compound & system & theory & remark & result \\
\hline
amorphous multicomponent oxide with In, Ga and Zn cations in a mole ratio of 3:1:2 & O atom (bonded to 2 In and 1 Zn at 2.02 to 2.18 Å), defect-free, quenched sample 4 & r²SCAN with semicore states & such values missed their lab check; a learned potential made the glass & ¹⁷O C_Q 4.84 MHz \\
amorphous multicomponent oxide with In, Ga and Zn cations in a mole ratio of 2:1:1 & O atom (bonded to 1 In, 1 Ga and 2 Zn; 3.81 Å from the defect) at an O vacancy holding two H (charge +2; as one H on metal and a hydroxyl; the missing O was bonded to 1 In, 1 Ga and 1 Zn; nearest metals Ga at 1.8 Å, Zn at 2.1 Å, In at 2.1 Å, Ga at 3.0 Å and Zn at 3.6 Å) & HSE06 on r²SCAN geometries & such values missed their lab check; a learned potential made the glass; includes a lasting rearrangement of the glass & ¹⁷O C_Q 3.18 MHz \\
am-Ga$_2$O$_3$ & O atom (bonded to 3 Ga at 1.82 to 1.91 Å), defect-free, quenched sample 3 & HSE06 on r²SCAN geometries & such values missed their lab check; a learned potential made the glass & ¹⁷O C_Q 3.94 MHz \\
amorphous InGaZnO4 of low density (5.24 g/cm³) & O atom (bonded to 1 In and 2 Ga; 3.82 Å from the defect) at interstitial H (charge +1; as a hydroxyl; nearest metals Ga at 2.3 Å, Zn at 2.5 Å, In at 2.6 Å, Ga at 2.8 Å and Zn at 3.4 Å) & LAK on r²SCAN geometries & such values missed their lab check; a learned potential made the glass; includes a lasting rearrangement of the glass & ¹⁷O C_Q 5.30 MHz \\
amorphous multicomponent oxide with In, Ga and Zn cations in a mole ratio of 2:2:1 & O atom (bonded to 2 Ga and 1 Zn at 1.83 to 2.02 Å), defect-free, quenched sample 1 & HSE06 on r²SCAN geometries & such values missed their lab check; a learned potential made the glass & ¹⁷O C_Q 4.75 MHz \\
amorphous In-Ga-Zn oxide (In:Ga:Zn = 10:1:1) & O atom (bonded to 4 In; 3.07 Å from the defect) at interstitial H (charge -1; as H on metal; nearest metals In at 1.8 Å, In at 2.1 Å, In at 2.9 Å, In at 2.9 Å and In at 3.2 Å) & HSE06 on r²SCAN geometries & such values missed their lab check; a learned potential made the glass; usually not the lowest form at this charge & ¹⁷O C_Q -1.93 MHz \\
amorphous In-Zn oxide (In:Zn = 1:3) & O atom (bonded to 2 In and 2 Zn; 3.33 Å from the defect) at interstitial H (charge +1; as a hydroxyl; nearest metals Zn at 2.5 Å, Zn at 2.5 Å, Zn at 2.5 Å, Zn at 2.6 Å and Zn at 2.7 Å) & LAK on r²SCAN geometries & such values missed their lab check; a learned potential made the glass & ¹⁷O C_Q 0.76 MHz \\
amorphous multicomponent oxide with In, Ga and Zn cations in a mole ratio of 1:3:2 & O atom (bonded to 2 Ga and 1 Zn at 1.85 to 2.04 Å) (the lower in coupling of 2 such), defect-free, quenched sample 7 & DFT (r2SCAN) & such values missed their lab check; a learned potential made the glass & ¹⁷O C_Q 4.12 MHz; EFG asymmetry parameter η 0.71 \\
amorphous multicomponent oxide with In, Ga and Zn cations in a mole ratio of 2:1:3 & O atom (of a hydroxyl; neighbours Zn at 2.01 Å (which has 4 O), Zn at 2.12 Å (4 O), In at 2.34 Å (5 O); H at 0.972 Å; 0.97 Å from the defect) at interstitial H (charge -1; as a hydroxyl; nearest metals Zn at 2.4 Å, Zn at 2.6 Å, In at 2.7 Å, In at 2.7 Å and Zn at 2.8 Å) & DFT (r2SCAN) & such values missed their lab check; a learned potential made the glass; it may ionize in a larger cell; metals trap two of the electrons, and in HSE06 such forms are almost never as stable as charge +1; includes a lasting rearrangement of the glass & ¹⁷O C_Q -5.55 MHz; EFG asymmetry parameter η 0.41 \\
a-InGaO (In:Ga = 2:1) & O atom (bonded to 2 In and 1 Ga; 3.72 Å from the defect) at an O vacancy holding two H (charge +2; as one H on metal and a hydroxyl; the missing O was bonded to 3 In and 1 Ga; nearest metals In at 2.1 Å, Ga at 2.1 Å, In at 2.4 Å, In at 2.6 Å and In at 3.3 Å) & DFT (r2SCAN) & such values missed their lab check; a learned potential made the glass & ¹⁷O C_Q 5.22 MHz; EFG asymmetry parameter η 0.45 \\
amorphous In-Ga-Zn oxide (In:Ga:Zn = 4:1:1) & O atom (bonded to 3 In; 3.06 Å from the defect) at an O vacancy (charge 0; the missing O was bonded to 1 In, 1 Ga and 2 Zn; nearest metals Ga at 1.6 Å, In at 1.7 Å, Zn at 2.4 Å, Zn at 2.5 Å and Zn at 3.5 Å) & LAK on r²SCAN geometries & such values missed their lab check; a learned potential made the glass & ¹⁷O C_Q 5.07 MHz \\
am-In$_2$O$_3$ & O atom (bonded to 4 In at 2.14 to 2.28 Å) (the higher in coupling of 2 such), defect-free, quenched sample 3 & LAK on r²SCAN geometries & such values missed their lab check; a learned potential made the glass; the sign means little, as η is near 1 & ¹⁷O C_Q 1.78 MHz \\
a-GaZnO (Ga:Zn = 1:1) & O atom (bonded to 2 Ga and 1 Zn; 3.28 Å from the defect) at an O vacancy (charge +2; the missing O was bonded to 2 Ga and 1 Zn; nearest metals Zn at 2.7 Å, Ga at 2.7 Å, Ga at 3.1 Å, Zn at 3.7 Å and Ga at 3.8 Å) & DFT (r2SCAN) & such values missed their lab check; a learned potential made the glass & ¹⁷O C_Q 5.71 MHz; EFG asymmetry parameter η 0.33 \\
amorphous multicomponent oxide with In, Ga and Zn cations in a mole ratio of 2:1:2 & O atom (bonded to 1 In, 1 Ga and 1 Zn; 3.85 Å from the defect) at interstitial H (charge -1; as a hydroxyl; nearest metals Ga at 2.3 Å, In at 2.4 Å, Zn at 2.7 Å, In at 2.7 Å and Zn at 2.8 Å) & DFT (r2SCAN) & such values missed their lab check; a learned potential made the glass; it may ionize in a larger cell; metals trap two of the electrons, and in HSE06 such forms are almost never as stable as charge +1 & ¹⁷O C_Q 4.66 MHz; EFG asymmetry parameter η 0.28 \\
a-InGaO (In:Ga = 1:5) & O atom (bonded to 1 In and 2 Ga; 2.83 Å from the defect) at interstitial H (charge -1; as H on metal; nearest metals Ga at 1.5 Å, Ga at 2.8 Å, Ga at 3.1 Å, Ga at 3.3 Å and In at 3.4 Å) & LAK on r²SCAN geometries & such values missed their lab check; a learned potential made the glass; usually not the lowest form at this charge & ¹⁷O C_Q 4.40 MHz \\
amorphous In-Zn oxide (In:Zn = 1:2) & O atom (bonded to 3 In; to 3 In and 1 Zn without the defect; 2.76 Å from the defect) at an O vacancy holding one H (charge -1; as H on metal; the missing O was bonded to 1 In and 3 Zn; nearest metals In at 1.9 Å, Zn at 1.9 Å, Zn at 2.3 Å, Zn at 2.4 Å and Zn at 3.6 Å) & HSE06 on r²SCAN geometries & such values missed their lab check; a learned potential made the glass; it may ionize in a larger cell; metals trap two of the electrons, and in HSE06 such forms are almost never as stable as charge +1 & ¹⁷O C_Q -1.60 MHz \\
amorphous multicomponent oxide with In, Ga and Zn cations in a mole ratio of 5:1:3 & O atom (bonded to 2 In and 1 Zn at 1.91 to 2.13 Å), defect-free, quenched sample 3 & r²SCAN with semicore states & such values missed their lab check; a learned potential made the glass & ¹⁷O C_Q 3.33 MHz \\
amorphous In-Ga-Zn oxide (In:Ga:Zn = 1:4:1) & O atom (bonded to 3 Ga; to 1 In and 3 Ga without the defect; 2.81 Å from the defect) at an O vacancy holding one H (charge -1; as H on metal; the missing O was bonded to 1 In and 2 Ga; nearest metals Ga at 1.7 Å, In at 1.8 Å, Ga at 2.3 Å, Ga at 3.2 Å and Ga at 3.3 Å) & DFT (r2SCAN) & such values missed their lab check; a learned potential made the glass; metals trap two of the electrons, and in HSE06 such forms are almost never as stable as charge +1; the sign means little, as η is near 1 & ¹⁷O C_Q -2.93 MHz; EFG asymmetry parameter η 0.97 \\
amorphous multicomponent oxide with In, Ga and Zn cations in a mole ratio of 4:2:3 & O atom (bonded to 2 In and 1 Ga at 1.84 to 2.17 Å), defect-free, quenched sample 6 & DFT (r2SCAN) & such values missed their lab check; a learned potential made the glass & ¹⁷O C_Q -3.62 MHz; EFG asymmetry parameter η 0.61 \\
amorphous multicomponent oxide with In, Ga and Zn cations in a mole ratio of 1:2:1 & O atom (bonded to 1 In and 3 Ga at 1.92 to 2.26 Å), defect-free, quenched sample 1 & DFT (r2SCAN) & such values missed their lab check; a learned potential made the glass & ¹⁷O C_Q 2.04 MHz; EFG asymmetry parameter η 0.80 \\
amorphous In-Ga oxide (In:Ga = 3:1) & O atom (bonded to 4 In at 2.08 to 2.65 Å), defect-free, quenched sample 1 & r²SCAN with semicore states & such values missed their lab check; a learned potential made the glass & ¹⁷O C_Q 2.86 MHz \\
amorphous multicomponent oxide with In, Ga and Zn cations in a mole ratio of 1:1:4 & O atom (bonded to 3 In and 1 Zn; 3.44 Å from the defect) at interstitial H (charge -1; as a hydroxyl; nearest metals In at 2.4 Å, Zn at 2.5 Å, In at 2.6 Å, Zn at 2.6 Å and Ga at 3.5 Å) & DFT (r2SCAN) & such values missed their lab check; a learned potential made the glass; it may ionize in a larger cell; metals trap two of the electrons, and in HSE06 such forms are almost never as stable as charge +1 & ¹⁷O C_Q 1.87 MHz; EFG asymmetry parameter η 0.43 \\
amorphous Ga-Zn oxide (Ga:Zn = 2:1) & O atom (bonded to 2 Ga and 1 Zn; 3.70 Å from the defect) at interstitial H (charge +1; as a hydroxyl; nearest metals Zn at 2.3 Å, Ga at 2.4 Å, Zn at 2.6 Å, Zn at 2.8 Å and Ga at 3.1 Å) & LAK on r²SCAN geometries & such values missed their lab check; a learned potential made the glass & ¹⁷O C_Q 4.96 MHz \\
a-InZnO (In:Zn = 1:1) & O atom (neighbours Zn at 2.02 Å (which has 4 O), In at 2.08 Å (5 O), In at 2.12 Å (5 O), In at 2.32 Å (6 O); 2.94 Å from the defect) at an O vacancy holding one H (charge +1; as H on metal; the missing O was bonded to 4 In; nearest metals In at 2.1 Å, In at 2.2 Å, In at 2.8 Å, Zn at 3.2 Å and In at 3.2 Å) & HSE06 on r²SCAN geometries & such values missed their lab check; a learned potential made the glass; includes a lasting rearrangement of the glass & ¹⁷O C_Q -2.52 MHz; EFG asymmetry parameter η 0.55 \\
amorphous multicomponent oxide with In, Ga and Zn cations in a mole ratio of 1:1:2 & O atom (bonded to 1 In, 1 Ga and 2 Zn; 3.79 Å from the defect) at an O vacancy holding one H (charge -1; as H on metal; the missing O was bonded to 2 In and 2 Zn; nearest metals Zn at 1.6 Å, In at 1.9 Å, Zn at 2.3 Å, In at 2.8 Å and Zn at 3.5 Å) & DFT (r2SCAN) & such values missed their lab check; a learned potential made the glass; metals trap two of the electrons, and in HSE06 such forms are almost never as stable as charge +1 & ¹⁷O C_Q 3.59 MHz; EFG asymmetry parameter η 0.85 \\
amorphous In-Zn oxide (In:Zn = 1:5) & O atom (bonded to 1 In and 3 Zn; 2.42 Å from the defect) at interstitial H (charge -1; as H on metal; nearest metals Zn at 1.6 Å, Zn at 1.7 Å, Zn at 2.7 Å, Zn at 2.8 Å and In at 2.8 Å) & LAK on r²SCAN geometries & such values missed their lab check; a learned potential made the glass; usually not the lowest form at this charge & ¹⁷O C_Q 2.19 MHz \\
a-InGaO (In:Ga = 1:2) & O atom (bonded to 1 In and 3 Ga; 2.47 Å from the defect) at an O vacancy (charge 0; the missing O was bonded to 1 In and 3 Ga; nearest metals In at 1.8 Å, Ga at 1.9 Å, Ga at 2.3 Å, Ga at 2.3 Å and Ga at 3.2 Å) & LAK on r²SCAN geometries & such values missed their lab check; a learned potential made the glass & ¹⁷O C_Q 2.66 MHz \\
amorphous multicomponent oxide with In, Ga and Zn cations in a mole ratio of 3:2:1 & O atom (bonded to 3 In and 1 Zn at 1.93 to 2.27 Å), defect-free, quenched sample 2 & DFT (r2SCAN) & such values missed their lab check; a learned potential made the glass & ¹⁷O C_Q -1.65 MHz; EFG asymmetry parameter η 0.41 \\